Simulation summary

Within r2SCAN+rVV10//rev-vdW-DF2, CH₃CH₂I* → CH₃CHI* + H* on Ni(111) (remark: the same calculation in rev-vdW-DF2 missed its lab check; the path may rise further; only an estimate, as no saddle converged; a reactant or product has no intact minimum; further bonds break past the saddle) is found to have a transition-state energy relative to the adsorbed reactant of 0.25 eV and a saddle-point energy with respect to the gaseous reactant of -0.93 eV.
the aqueous cleavage of the Si-P bond of SiF3-PH2 (a cluster model of phosphorus-doped silicon) by HF (3 further explicit waters, etchant at 1 mol/L, associative path) was studied in DLPNO-CCSD(T)/CBS//B3LYP-D4 plus ωB97M-V/SMD solvation (remark: this method missed its lab check; the change with temperature is unreliable), where its base-10 logarithm of the per-bond Eyring rate in s⁻¹ at 80 °C and an etchant concentration of 1 mol L⁻¹ equals 5.0.
Within r2SCAN on HSE06 geometries, interstitial Pt (Ptᵢ) in α-Al₂O₃ (R3̄c) (charge -1, spin 1/2, about C1 symmetry, nucleus: Al with 5 O at 1.79 to 2.07 Å, 2.31 Å from the atom with the most spin) (remark: this charge is never the stable one) is found to have an e²qQ/h of ²⁷Al of -11.4 MHz and a net spin within the atom's Voronoi cell of 0.047 electrons.
An O atom (neighbours Zn at 2.05 Å (which has 4 O), In at 2.12 Å (6 O), In at 2.15 Å (5 O), In at 2.31 Å (7 O)) in a-InZnO (In:Zn = 1:1) (defect-free, quenched sample 7, 1 eV broadening, energy scale calibrated to ZnO's measured peak) was studied in r2SCAN with a full core hole (remark: not checked against measurements; a learned potential made the glass), where its O K-edge absorption cross section at the 1st of 3 peaks equals 0.94 Mb, its cross section at the 2nd of 3 maxima in the O K-edge NEXAFS equals 0.77 Mb and its O K-edge absorption cross section at the 3rd of 3 peaks equals 0.36 Mb.
Within r2SCAN meta-GGA, a Zn atom (bonded to 5 O; to 4 O without the defect; 2.56 Å from the defect) at interstitial H (charge -1; as a hydroxyl; nearest metals Zn at 2.6 Å, Ga at 2.6 Å, Zn at 2.7 Å, Zn at 2.8 Å and Ga at 2.9 Å) in a-GaZnO (Ga:Zn = 1:1) (remark: not checked against measurements; a learned potential made the glass; metals trap two of the electrons; without the cell's charged background, about 0.2 eV higher per unit of positive charge; with the core hole its sign may differ) is found to have an initial-state zinc 1s core-electron binding energy minus its mean value in the film without defects of -0.43 eV and an initial-state Zn 1s core-level binding energy shift relative to the same atom in the defect-free structure of -0.81 eV.
Ru replacing In (Ru_In) in zinc-blende InP (in its lowest form at each charge) was studied in HSE06 hybrid DFT (remark: the spin is unsure), where its shift of the defect formation energy on -1.5% hydrostatic volume change, q = -1, Fermi level pinned at the valence band maximum equals -104 meV, its shift of the defect formation energy on +1.5% hydrostatic volume change, q = -1, Fermi level pinned at the valence band maximum equals 99 meV, its strain-induced change in formation energy of the defect in charge state -1 with the Fermi level at the valence band maximum, most favourable orientation, (001) biaxial strain of -2% equals -260 meV, its strain-induced change in formation energy of the defect in charge state -1 with the Fermi level at the valence band maximum, most favourable orientation, (001) biaxial strain of +2% equals -133 meV, its change in defect formation energy at -1% strain under uniaxial stress along [110] for charge state -1, most favorable orientation, Fermi level at the VBM equals -119 meV and its change in defect formation energy at +1% strain under uniaxial stress along [110] for charge state -1, most favorable orientation, Fermi level at the VBM equals -34 meV.
An O atom (in O2; bonded to O, and to C of the surface) of reacted O2 (turned into CH3O2 (with CH3 from the slab, on Si)) on amorphous SiO₂ bearing 2.1 trimethylsiloxy (OSiMe3) groups and 2.1 OH per nm² (coverage 0.69 per nm²) was studied in r2SCAN ΔSCF on r2SCAN+rVV10 geometries (remark: its lab check passed, but had no case like this; one small patch, and a learned potential made the glass; the surface is metastable, as it has a lower form; other products may be lower), where its O 1s BE shift from the substrate line (initial-state part only) equals 1.10 eV.
Within B3LYP-D4/C-PCM, the second intermediate in the aqueous cleavage of the Ta-O bond of TaO(OH)2-OTaO(OH)2 (a cluster model of Ta2O5) by H3PO4 (no further explicit waters, etchant at 1 mol/L, a path on which the metal first binds the new group; at this point: with the bond whole and a new group other than water on the metal) is found to have a d(Ta–O) for the bond to the leaving group of 1.905 Å.
the reactant complex of the gas-phase abstraction Ru(C2H5)Cp(CO)2 + O → Ru(C2H4)Cp(CO)2 + OH (triplet) was studied in ωB97X-D3(BJ), where its entropy relative to the separated reactants at 298 K and 1 bar equals -114.3 J/(mol K), its additional inter-reactant Ru–O bond distance equals 2.52 Å, its Mayer bond order of the extra ruthenium–oxygen bond connecting the two reactant fragments equals 0.44, its q_Hirshfeld (first reactant fragment) equals 0.23 e and its excess of spin-up over spin-down electrons on the first reactant's atoms equals 0.46.
cyclic CH₂CH₂CH₂CH₂CH₂ adsorbed on Si-terminated Mo₅Si₃(110) was studied in r2SCAN+rVV10//rev-vdW-DF2 (remark: the same calculation in rev-vdW-DF2 missed its lab check on binding energies), where its Gibbs free energy change on adsorption (harmonic) at 200 °C and 10 Pa equals 0.66 eV, its Gibbs free energy change on adsorption (harmonic) at 300 °C and 10 Pa equals 0.89 eV and its Gibbs free energy change on adsorption (harmonic) at 400 °C and 10 Pa equals 1.12 eV.
Within r2SCAN on HSE06 geometries, Os replacing Zr (Os_Zr) in monoclinic O₂Zr (charge -3, spin 1/2, about C1 symmetry, nucleus: Zr with 7 O at 2.06 to 2.22 Å, 3.55 Å from the atom with the most spin) (remark: hardly checked against measurements for such a metal; this charge is never the stable one; the isotropic part lacks core polarization; in a test radical the isotropic part was over 25% off the all-electron value) is found to have a ⁹¹Zr anisotropic hyperfine coupling constant b (A∥ = a + 2b) of -0.86 MHz.
Within PBEsol on r2SCAN geometries, Na replacing Si (Na_Si) in C₂SiTi₃ (P6₃/mmc) (remark: not checked against measurements) is found to have a solution energy of Na relative to bulk Na and bulk Si of 3.14 eV.
Within HSE06 hybrid DFT, a missing W atom (v_W) in 2H-S₂W (net spin 0 μB at charge 0 and 1 μB at charge -1) (remark: such energies were too low in their lab check) is found to have a vertical transition energy for radiative electron capture, initial charge state 0 of 1.19 eV, a vertical photoionization energy for electron emission from charge state -1 of 1.36 eV, a vertical PL energy, valence band hole captured by the defect at q = -1 of 0.16 eV and a vertical photoionization energy for hole emission from charge state 0 of 0.32 eV.
The H-H pair (Hᵢ–Hᵢ) in tetragonal OSn (charge +2, C1 symmetry, local vibrational mode: the 2nd highest of 6, mainly a stretch of O-H) was studied in r2SCAN meta-GGA (remark: the structure may be metastable in r2SCAN; the neighbours' giving way would lower it by roughly 2%), where its v = 0 → 1 transition wavenumber in this mode's one-dimensional anharmonic potential equals 2954 1/cm, its anharmonic wavenumber of the first overtone equals 5578 1/cm, its anharmonic fundamental wavenumber with deuterium substituted for hydrogen equals 2213 1/cm, its anharmonic H/D frequency ratio equals 1.335 and its percentage change in wavenumber from harmonic to anharmonic equals -9.0 %.
Interstitial P in RhSi (Pnma) (most stable site, P takes a site of Si and pushes that atom out, P next to 6 Rh and 2 Si, host Si displaced off the lattice sites, P taken from P2 gas) was studied in r2SCAN meta-GGA (remark: not checked against measurements; the lowest interstitial has a host atom off its site, which may take a high barrier to reach; in the undisturbed crystal it would dissolve less, bind to vacancies more strongly and perhaps move faster), where its solution energy E_sol excluding zero-point energy equals 1.55 eV and its dissolution energy including zero-point vibrational energy equals 1.58 eV.
The Se-H pair (Se_Si–Hᵢ) in Si-I (in its lowest form at each charge) was studied in r2SCAN meta-GGA, where its V_rel (q = 0) equals 8.5 Å3, its strain derivative of the formation energy in charge state 0 under tensile biaxial strain in the (001) plane equals -65 meV/%, its strain derivative of the defect formation energy for uniaxial stress along [110] (tensile strain positive), charge state 0, minimum over defect orientations equals -31 meV/% and its highest slope of formation energy vs. tensile strain among defect orientations, uniaxial stress along [110], charge 0 equals -30 meV/%.
Within r2SCAN+rVV10 on rescaled PBEsol geometries, an atomic N adsorbate on the (111)-oriented surface of Co (Fm3̄m) (unreconstructed, with the B step (close-packed, with a triangular microfacet), on the vicinal (332) surface with terraces 11.3 Å wide, one N per 7.3 Å of step) (remark: this method missed its lab check; a single point with large forces left, so relaxing it would change the energy) is found to have an E_terrace − E_step (total energies at the most stable site of each kind, positive if the step is preferred) of 0.17 eV, a change in step line energy upon N segregation from the terrace to the step edge of -22 meV/Å, a log₁₀(θ_step/θ_terrace) for the most favorable step and terrace sites in the dilute Boltzmann limit at 25 °C of 2.8, a log₁₀(θ_step/θ_terrace) for the most favorable step and terrace sites in the dilute Boltzmann limit at 200 °C of 1.8 and a log₁₀(θ_step/θ_terrace) for the most favorable step and terrace sites in the dilute Boltzmann limit at 400 °C of 1.3.
Within ωB97M-V/C-PCM//B3LYP-D4, the aqueous cleavage of the Si-O bond of Si(OH)2F-OH by two HF (3 further explicit waters, etchant at 1 mol/L, its parts already together, an alternative to the lowest path found, associative path) (remark: this method missed its lab check) is found to have an effective activation Gibbs energy at 25 °C (maximum rise above the lowest preceding minimum, reactants included) of 54.7 kJ mol⁻¹.
Within HSE06 ΔSCF, an added Al atom (bonded to 5 O at 1.81 to 1.87 Å; 1.9 Å into the orthorhombic Hf0.5Zr0.5O2 from the interface) at an O vacancy with 2 Al in place of Zr and Hf beside it (charge 0; 1.2 Å into the orthorhombic Hf0.5Zr0.5O2 from the interface) in a stack of orthorhombic Hf₀.₅Zr₀.₅O₂(100) film on an amorphous SiO₂ substrate (remark: atoms' shifts narrowly missed their lab check; one small model of the interface; the alloy is an ordered stand-in) is found to have a core-level Al 2p binding energy (from the valence band maximum of orthorhombic Hf0.5Zr0.5O2, calibrated to one measured line) of 71.84 eV.
An N atom (bonded to 5 Ta at 2.10 to 2.20 Å; 3.0 Å from the defect's centre; in the electrode's outer plane) at C on O's site (2.1 Å into the amorphous Al2O3 from the electrode's outer plane) in a stack of TaN(001)/a-Al₂O₃/TaN(001) (+4.8 O/nm²) was studied in PBEsol ΔSCF on r2SCAN geometries (remark: atoms' shifts narrowly missed their lab check; one small model of the interface; the stack has a lower, rebuilt form), where its ΔBE (N 1s, same atom, with defect minus without) equals -0.38 eV, its ΔEB^initial(N 1s) vs. the same atom without the defect equals -0.37 eV and its contribution of final-state screening to the nitrogen 1s XPS shift compared with the same atom without the defect equals -0.01 eV.
The reaction Sn-O + H2O → Sn-OH + H-O of one molecule with one Sn-O bond in amorphous SnO2 (at one 1.97 Å bond picked for a low product, with the attacked Sn bonded to 5 O, and the leaving O to 2 Sn at an angle of 142° to the bond) was studied in PBE0-D3(BJ) on r2SCAN+rVV10 geometries (remark: the same calculation in r2SCAN+rVV10 missed its lab check on reaction energies; a learned potential made the glass; other bonds change too; the search is unsure in glasses with a metal; the attacked bond doesn't fully break), where its reaction energy ΔE referenced to the isolated molecule and the bare glass, negative if favorable equals -1.65 eV.
An F atom (bonded to In of the surface; accepting 2 H bonds from O) of reacted HF (split into F (on In) and H (on O)) on hydroxylated bixbyite In2O3(111), with 3.4 bridging OH per nm² (coverage 0.56 per nm²) was studied in r2SCAN on r2SCAN+rVV10 geometries (remark: other products may be lower), where its net Bader charge of the fluorine atom in the ground state equals -0.79 e, its Bader charge on F in the core-hole state, including the charge of the hole equals -0.01 e and its core-hole-induced increase in the adsorbate's Bader electron count (overestimates CT) equals 0.23.
F migration by the interstitial mechanism in NiSi2 (Fm-3m) (under 1 bar of F2, as if the solution stayed dilute and no compound formed) was studied in RPBE + harmonic transition-state theory on rescaled r2SCAN geometries and vibrations (remark: not checked against measurements), where its base-10 logarithm of the permeability in atoms per meter per second at 100 °C equals 6.8, its base-10 logarithm of the permeability in atoms per meter per second at 400 °C equals 12.0 and its base-10 logarithm of the permeability in atoms per meter per second at 800 °C equals 14.5.
Within HSE06 hybrid DFT, near-interface W_Zn plus H in an a-Al₂O₃/a-InGaZn₄O₇ stack (6.9 Å into the amorphous InGaZn4O7 from interface 1) (remark: one site in one model; not checked against measurements) is found to have a binding energy (positive if bound) relative to interstitial H 6.9 Å into the amorphous InGaZn₄O₇, Fermi level at the VBM of amorphous InGaZn₄O₇ of -1.00 eV, a H dissociation energy to interstitial H 6.9 Å into a-InGaZn₄O₇, EF at mid-gap of a-InGaZn₄O₇ of -1.00 eV and a binding energy of H relative to interstitial H at 6.9 Å into the amorphous InGaZn₄O₇, positive for bound, EF at the a-InGaZn₄O₇ CBM of -0.99 eV.
Within r2SCAN meta-GGA, Ir diffusion via vacancies in B₂Hf (P6/mmm) (on Hf's site, paired with a vacancy of Hf) (remark: not checked against measurements; activation energies built on it missed their lab check) is found to have a barrier to migration parallel to the (001) plane of 4.99 eV, an upper limit on the migration energy for diffusion in all three dimensions of 8.36 eV and a highest saddle-point energy for solute jumps, relative to the most stable solute–vacancy pair of 2.58 eV.
Ga-site Cr at a full basal ⟨a⟩ screw dislocation in GaN (P6₃mc) (Burgers vector 1/3⟨11-20⟩, line along ⟨11-20⟩, core structure: shuffle set, in the middle of a six-membered ring, one defect per 12.7 Å of line) was studied in r2SCAN meta-GGA (remark: not checked against measurements), where its +1/0 charge-state transition energy at the dislocation core, referenced to the bulk valence band edge equals 1.06 eV and its (+1/0) transition level above the bulk valence band maximum for the defect in bulk material equals 1.82 eV.
Within r2SCAN meta-GGA, the 12 non-hydroxyl O atoms (those within 4 Å of the defect) at interstitial H (charge -1; as a hydroxyl; nearest metals Ga at 2.3 Å, Zn at 2.4 Å, Zn at 2.6 Å, Zn at 2.7 Å and Zn at 3.0 Å) in a-GaZnO (Ga:Zn = 1:2) (remark: not checked against measurements; a learned potential made the glass; metals trap two of the electrons, and in HSE06 such forms are almost never as stable as charge +1; includes a lasting rearrangement of the glass; without the cell's charged background, about 0.2 eV higher per unit of positive charge) is found to have a mean initial-state O 1s core-level shift (CLS) in binding energy vs. the same atoms without the defect of 0.09 eV.
Within r2SCAN+rVV10, a bilayer of H-WSTe (Te-W-S from the bottom) on H-WSTe (S-W-Te from the bottom) midway between AbA BaB and AbA CbC stacking (sites lettered from the bottom, anions in capitals) (remark: not checked against measurements) is found to have an energy measured from that of the AbA BaB registry of 34.69 meV per unit cell and an interlayer spacing d (between the facing atomic planes) of 3.848 Å.
Within optB88-vdW//rev-vdW-DF2, the reaction Hf(N(CH3)2)CpN* → HfCpN* + N(CH3)2* on Hf/N-terminated HfN(100) (remark: this method puts whole depositions too far uphill) is found to have a surface reaction energy ΔE, each adsorbate in its own cell of 0.89 eV.
A C atom (bonded to H and 2 C) of intact adsorbed acetylacetone (enol) on bare, unpassivated (101) surface of the anatase polymorph of TiO₂ (coverage 0.86 per nm²) was studied in r2SCAN ΔSCF on r2SCAN+rVV10 geometries (remark: not checked against measurements), where its ΔEB(C 1s) relative to gas-phase acacH (C bonded to H and 2 C) equals 0.30 eV, its initial-state part of the C 1s shift (relative to C bonded to H and 2 C in gaseous Hacac) equals 1.45 eV and its final-state (screening) part of the C 1s shift (relative to C bonded to H and 2 C in gaseous Hacac) equals -1.15 eV.
An O atom (bonded to 1 In and 2 Ga at 1.85 to 2.34 Å) in amorphous 1:3:2 indium-gallium-zinc oxide (defect-free, quenched sample 6) was studied in LAK on r2SCAN geometries (remark: such values missed their lab check; a learned potential made the glass), where its C_Q (e²qQ/h) of ¹⁷O equals 4.78 MHz.
a zero-bias junction of w-Al₀.₆₇Sc₀.₃₃N(0001) with Ti-terminated TiN(111) on both sides (8 cation planes thick, ordered alloy with zigzag chains of the rarer cation, rock-salt TiN strained to fit the film, abrupt single-domain model, with Mo in place of the metal of the electrode's first plane at its top interface, polarized away from the top interface) was studied in r2SCAN+rVV10 (remark: not checked against measurements; the electrode is strained by up to 5.6%; an electrode reconstructed), where its zero-field OOP polarization of the mid-film geometry (layered-hexagonal ref.) equals 111.0 μC/cm2, its D at the film center equals 113.4 μC/cm2 and its out-of-plane strain at the film center relative to bulk with the same in-plane lattice parameters equals 0.7 %.